Simulation summary

Ag₂Al intermetallic [#65], +1% uniaxial strain along [010] / rMS-RPBEl / density of states within about 0.2 eV of the Fermi level: 0.247 states/eV per atom